Computed values

(11-20)-cut slab of B4 (wurtzite, P63mc) GaN with 10 cationic layers and vacuum on both sides, with 3 adsorbed H2O per face in a 29 Å² surface unit cell; r2SCAN+rVV10 (remark: not checked against measurements; some molecules are loosely bound and turn easily; sensitive to the arrangement of H); out-of-plane distance between metal-ion layers 7 and 8, numbered from the termination with the higher vacuum level 1.603 angstrom; out-of-plane distance between metal-ion layers 8 and 9, numbered from the termination with the higher vacuum level 1.566 angstrom; out-of-plane distance between metal-ion layers 9 and 10, numbered from the termination with the higher vacuum level 1.635 angstrom
Si, nitrogen–aluminum complex (N_Si–Al_Si), most stable geometry for each charge state; hybrid DFT (HSE06); formation energy change ΔE_form of the defect in charge state 0 for a -1.5% hydrostatic change in cell volume -213 meV; formation energy change ΔE_form of the defect in charge state 0 for a +1.5% hydrostatic change in cell volume 202 meV; formation energy relative to the unstrained crystal at -2% biaxial strain in the (001) plane, most stable orientation, defect charge 0 -376 meV; formation energy relative to the unstrained crystal at +2% biaxial strain in the (001) plane, most stable orientation, defect charge 0 322 meV; formation enthalpy change of the defect in charge state 0 with uniaxial loading along [110] to -1% strain, preferred orientation -88 meV; formation enthalpy change of the defect in charge state 0 with uniaxial loading along [110] to +1% strain, preferred orientation 75 meV